Simulation summary

| Formula | Symmetry | Case | Method | Computed lowest direct band-gap energy E_dir [eV] | measured |
|---|---|---|---|---|---|
| ScTaO4 | Cmmm | on the lattice of VTaO4 | r²SCAN | 3.034 | - |
| Al3Ga2InSb6 | Cm, monoclinic | - | PBE0@PBE | 1.869 | - |
| NaTlO | P63mc | +1% biaxial strain in the (0001) plane | r²SCAN | 1.915 | - |
| Ba2TiSnO6 | Amm2 | - | r²SCAN | 3.236 | - |
| cubic BAs | F-43m | - | HSE06@PBE | 4.099 | smallest direct gap 4.12 eV (298 K, ellipsometry) |
| GeS | - | two-dimensional crystal | GLLB-SC | 2.352 | - |
| tetragonal TiPbO3 | P4mm, tetragonal | - | PBE0 | 4.628 | - |
| GeSi5 | I-4m2, tetragonal | -0.75% (001) biaxial strain | GFN1-xTB (tight binding) | 0.509 | - |
| Mg4SSeTe2 | Pm | - | PBE0@PBE | 2.998 | - |
| LN-type SnZnO3 | - | under uniaxial strain of -2% in the [11-20] direction | PBE0@PBE | 3.799 | unstrained SnZnO3 (R3c): band gap 3.4 eV |
| ZrCe3O8 | P4/mmm, tetragonal | relaxed from P-4m2 | HSE06 | 3.669 | - |
| TiLaNO2 | Pmma, orthorhombic | - | MS2 | 1.055 | - |